| Crystal | Space group | Case | Method | Remark | Result |
|---|---|---|---|---|---|
| BaPtPdIn2 | P4/nmm | - | WC | doubtful | density of electronic states g(E) within roughly 0.2 eV on either side of the Fermi level 0.625 states/eV per atom |
| intermetallic RuCo$_2$Al | - | (110) surface slab, approx. thickness 8 Å, Ga instead of the outermost Al | HSEsol | - | density of electronic states g(E) within roughly 0.2 eV on either side of the Fermi level 0.336 states/eV per atom; spin polarization near the Fermi level -18.32 %; maximum atom-resolved spin moment 2.008 μB |
| intermetallic SrCa$_2$Au | Pnma, No. 62 | (010) slab, 9.9 Å thick layer | r²SCAN | - | density of electronic states g(E) within roughly 0.2 eV on either side of the Fermi level 0.903 states/eV per atom |
| hafnium titanium nitride Hf$_5$TiN$_5$ | C2/m, No. 12 | (100) slab, 14.1 Å thick layer | HSE | - | density of electronic states g(E) within roughly 0.2 eV on either side of the Fermi level 0.311 states/eV per atom |
| intermetallic Ti$_5$Pt$_4$Pd | P4/mmm, No. 123 | (110) slab, 7.9 Å thick layer | r²SCAN+D3(BJ)-ATM+SOC | - | density of electronic states g(E) within roughly 0.2 eV on either side of the Fermi level 1.142 states/eV per atom |
| intermetallic Mg$_2$RhAl$_3$ | P6$_3$/mmc, No. 194 | (10$\bar{1}$0) slab, 13.6 Å thick layer | HSE | - | density of electronic states g(E) within roughly 0.2 eV on either side of the Fermi level 0.318 states/eV per atom |
| intermetallic Ag$_5$Sn | - | (010) surface slab, ~9 Å thick ({110} of the parent cubic lattice), outermost Ag replaced by In | r²SCAN | doubtful | density of electronic states g(E) within roughly 0.2 eV on either side of the Fermi level 0.338 states/eV per atom |
| intermetallic MnFe$_4$Ni$_5$ | P4/m, No. 83 | (110) slab, 11.7 Å thick layer | GGA-PBEsol | - | density of electronic states g(E) within roughly 0.2 eV on either side of the Fermi level 0.951 states/eV per atom; spin polarization near the Fermi level -23.82 %; maximum atom-resolved spin moment 3.095 μB |